| formula | space group | system | theory | remark | result |
|---|---|---|---|---|---|
| LiZnPS4 (lithium zinc thiophosphate) | I-4, no. 82 | neutral Li self-interstitial, 35-atom cell | DFT-PBEsol | doubtful | net spin magnetisation per cell 0.477 μB; largest on-site spin moment 0.017 μB |
| K4SnTe4 | P-43m, no. 215 | substitutional As on the Te site, 6.25% As | DFT (LDA) | - | net spin magnetisation per cell 1 μB; largest on-site spin moment 0.774 μB |
| MnS | R-3m | Br substituting for S, 1 in 14 | DFT-r2SCAN | doubtful | net spin magnetisation per cell 0.000 μB; largest on-site spin moment 4.275 μB |
| ordered Hf0.75Zr0.25O2 | Pmm2, no. 25 | neutral vacant Hf site (site 1 of 2), 24-atom cell | DFT-PBEsol | doubtful | net spin magnetisation per cell 4 μB |
| HfO2 (hafnium oxide) | P42/nmc, no. 137 | substitutional Ta on the Hf site, 1 in 8 | DFT-PBE | - | net spin magnetisation per cell 0.999 μB; largest on-site spin moment 0.688 μB |
| ScGaAl2N4 | Pm | neutral N vacancy (next to 3 Al and 1 Ga), 32-atom cell | SCAN | - | net spin magnetisation per cell 1 μB; largest on-site spin moment 0.104 μB |
| Ti2Sn2S7Se | P3m1, no. 156 | substitutional Al on the Sn site (site 2 of 2), 1 in 6 | PBE+D3(BJ) | doubtful: the moment doesn't fit the electron count, so bands are partly filled on this k-mesh | net spin magnetisation per cell 0.619 μB; largest on-site spin moment 0.059 μB |
| CuAu-ordered In0.5Ga0.5P | P-4m2, no. 115 | neutral vacant P site, 32-atom cell | vdW-DF-C09 | doubtful: the moment doesn't fit the electron count, so bands are partly filled on this k-mesh | net spin magnetisation per cell 0.601 μB; largest on-site spin moment 0.122 μB |
| ordered Ga0.5Al0.5N | P3m1, no. 156 | neutral vacant Ga site, 36-atom cell | DFT-PBEsol | doubtful: the moment doesn't fit the electron count, so bands are partly filled on this k-mesh | net spin magnetisation per cell 2.121 μB; largest on-site spin moment 0.396 μB |
| BiFe2AlO6 | R3, no. 146 | substitutional Ti on the Bi site, 1 in 4 | DFT-PBEsol | doubtful | net spin magnetisation per cell 0.381 μB; largest on-site spin moment 3.631 μB |
| Mg3Al2O6 | R3m, no. 160 | substitutional Ag on the Mg site (site 2 of 3), 1 in 12 | DFT-PBEsol | - | net spin magnetisation per cell 1 μB; largest on-site spin moment 0.331 μB |
| ordered Si2.25Ge0.75N4 | P1, no. 1 | neutral vacant N site (site 8 of 16), 28-atom cell | DFT-PBEsol | - | net spin magnetisation per cell 1 μB; largest on-site spin moment 0.160 μB |